At the r²SCAN+rVV10 level, the band of the free O-H stretch of weakly hydrogen-bonded OH2 bonded to Y (one mode per cell) at the reacting site after the step Y-O-H* + HfCl4 → Y-O-HfCl3* + HCl (earlier: YCp3 binds at O-H and loses Cp as CpH, then H2O replaces the grafted group's Cp with OH, releasing CpH (twice)) on OH-terminated α-cristobalite SiO2(101) with 4.9 single Si-OH groups per nm² (1.6 nm² cell) (remark: one OH had gained or lost an atom beforehand, which the equation doesn't show; the product may have lower forms) shows an average length of the bonds undergoing the stretching vibration of 0.966 Å and a bond-projected interatomic force constant in Cartesian coordinates of 47.8 eV/Å².

According to r²SCAN+rVV10, the band of the N-H stretch of hydrogen-bonded NH bonded to two Si (one mode per cell) at the reacting site after the step N-H* + HfI4 → N-HfI3* + HI on β-phase Si3N4 (0001) surface with areal densities of 6.0 NH2/nm² and 6.0 NH/nm² (1.5 nm² cell) (remark: the product may have lower forms) has an average length of the bonds undergoing the stretching vibration of 1.034 Å, a bond-projected interatomic force constant in Cartesian coordinates of 32.2 eV/Å² and a H···N hydrogen-bond length of 1.85 Å.

At the r²SCAN+rVV10 level, the band of the antisymmetric Ge-H stretch of GeH2 bonded to two Ge (one mode per cell) at the reacting site after the step Ge2H6(g) → Ge2H5* + H* (at neighbouring atoms of two dimers in one row (bare Si and bare Ge)) on pristine Si(001)(2×1) (2.4 nm² cell) (remark: the product may have lower forms) shows an average length of the bonds undergoing the stretching vibration of 1.528 Å and a bond-projected interatomic force constant in Cartesian coordinates of 16.0 eV/Å².

According to DFT (PBEsol), the band of the symmetric Hf-O stretch of OH bonded to two Hf (mixed with the bend of OH bonded to two Hf; Hf-O stretch of OH bonded to two Hf; 2 modes per cell) at the reacting site after the step O-H* + HfBr4 → O-HfBr3* + HBr on hydroxylated monoclinic HfO2(-111), with 2.3 terminal OH and 2.3 bridging OH per nm² (1.3 nm² cell) (remark: the product may have lower forms) has an average length of the bonds undergoing the stretching vibration of 2.103 Å.

According to rev-vdW-DF2, the band of the O-H stretch of hydrogen-bonded OH bonded to Ga and In (one mode per cell) at the reacting site after the step O-AlCl2* + H2O → O-AlCl(OH)* + HCl (earlier: AlCl3 monomer binds at O-H and loses Cl as HCl) on amorphous InGaZnO4 with 6.9 OH per nm² (1.2 nm² cell) (remark: one small patch, and a learned potential made the glass; the product may have lower forms) has an average length of the bonds undergoing the stretching vibration of 1.002 Å.